Computed values

When HfSn2Te6 (hafnium tin telluride) (space group C2/m) (uniaxially strained by -1.5% along [001]) is calculated with r2SCAN+D3(BJ), the cell parameter a is 15.19 Å, the b lattice parameter is 3.995 Å, the unit-cell parameter c is 9.763 Å, the crystallographic density Dx is 6.800 g cm⁻³, the mean NN distance is 2.899 Å and the distance from tin to the closest atom in its first coordination shell is 2.920 Å.

When CaY2ZrO6 (space group R3) is calculated with HSE06, the cell parameter a is 5.696 Å, the unit-cell parameter c is 14.97 Å, the crystallographic density Dx is 4.796 g cm⁻³, the mean NN distance is 2.154 Å, the distance from calcium to the closest atom in its first coordination shell is 2.292 Å and the maximum first-shell Ca–neighbour separation r_max is 2.478 Å.